DFT results

compound; space group; theory; result
WMoO2(OH)2; P-1; r2SCAN+U; formation energy -1.51 eV per atom
Ni2(PO4)F; P21/c; r2SCAN+U; density 4.46 g/cm³
monoclinic La2BeO4; P21/c, #14; a learned potential, harmonic, on a structure that the potential relaxed and DFT didn't; "lowest optical phonon at Γ (negative if imaginary) by a learned potential 70 cm⁻¹; highest phonon at Γ without the LO shift by a learned potential 844 cm⁻¹; lowest phonon among the waves that double the cell (negative if imaginary) by a learned potential 34 cm⁻¹; most imaginary phonon (negative, or 0 if there is none) by a learned potential 0 cm⁻¹; top of the phonon spectrum by a learned potential 875 cm⁻¹; mean phonon frequency by a learned potential 363 cm⁻¹"
tetragonal LaEuSbTe; P4/mmm, #123; r2SCANh; volume 35.5 Å³ per atom